[r2SCAN] tetragonal Pt₄Si [P4/nmm, no. 129], V_Pt⁰ (12-fold site), cell size N_atoms = 40: average nearest-neighbor outward relaxation at the defect site = -0.026 angstrom, maximum host-atom displacement Δr_max = 0.055 angstrom
[MS1] monoclinic Fe₅Pt₅Pd₂(100) [C2/m, no. 12], film thickness 12.1 Å: WF = 4.64 eV